First-principles data

| compound | case | theory | remark | result |
|---|---|---|---|---|
| reaction Al(N(CH3)2)2(Me-amd)* → Al(N(CH3)2)2* + Me-amd* on Al-terminated NiAl(100) | Me-amd: N,N'-dimethylacetamidinate | RPBE//rev-vdW-DF2 | the barrier may be far too high, as the path may not begin at the reactant's lowest pose | activation energy from the adsorbed reactant 0.49 eV; apparent activation barrier, referenced to the gas-phase reactant -1.07 eV |
| elementary step Al(C2H5)2(dmap)(ads) → Al(C2H5)2(ads) + dmap(ads) on Ni2Al3(10-11) with Al termination | dmap: 1-dimethylamino-2-propoxide | rev-vdW-DF2 | this method missed its lab check | activation energy from the adsorbed reactant 0.52 eV; apparent activation barrier, referenced to the gas-phase reactant -1.44 eV |
| reaction H2O2* → 2 OH* on Ir(111) precovered with 1.9 hfac per nm² | 1.61 nm² cell, hfac: hexafluoroacetylacetonate | rev-vdW-DF2 | this method missed its lab check on clean surfaces' barriers; an adsorbed state may be short-lived; the saddle has no imaginary mode on a rigid slab; the saddle is mainly another motion than the bond's breaking | activation energy from the adsorbed reactant 0.01 eV |
| reaction (CH3)2NNH2* → N(CH3)2* + NH2* on Ru(0001) precovered with 3.1 Me-amd per nm² | 1.59 nm² cell, Me-amd: N,N'-dimethylacetamidinate | r²SCAN+rVV10//rev-vdW-DF2 | the same calculation in rev-vdW-DF2 missed its lab check on clean surfaces' barriers; the barrier may be too high, as the path starts above the reactants' lowest state | activation energy from the adsorbed reactant 1.06 eV; apparent activation barrier, referenced to the gas-phase reactant 0.44 eV |